First-principles data

Cs(HF)(H$_{2}$PO$_{4}$) [Pbca] | HSE06 hybrid DFT | computed band gap 7.48 eV
Li2SrAsH [Cmcm] | HSE06 hybrid DFT | computed band gap 1.85 eV
LaCrN$_{2}$ [Cmce] | HSE06 hybrid DFT | computed band gap 0.00 eV
SrRh$_{2}$Sn$_{2}$ [I4/mmm] | HSE06 hybrid DFT | computed band gap 0.00 eV
NaPuMo$_{2}$O$_{8}$ [I$\bar{4}$] | r2SCAN+U | computed band gap 1.36 eV
UZr$_{2}$F$_{11}$ [Ibam] | r2SCAN+U | computed band gap 1.26 eV
Zn(BH$_{4}$)$_{2}$ [I4$_{1}$22] | HSE06 hybrid DFT | computed band gap 6.23 eV
CsNaHgSe [P4/nmm] | r2SCAN+rVV10 | computed band gap 0.11 eV
HgUBr6 [P-1] | HSE06 hybrid DFT | computed band gap 2.80 eV
In$_{2}$USnO$_{8}$ [Cmmm] | r2SCAN meta-GGA | computed band gap 1.98 eV
triclinic Mg$_{2}$B$_{2}$O$_{5}$ | GW (G0W0@r2SCAN) | computed band gap 8.84 eV
Cr$_{6}$AlP [Pm$\bar{3}$] | HSE06 hybrid DFT | computed band gap 0.00 eV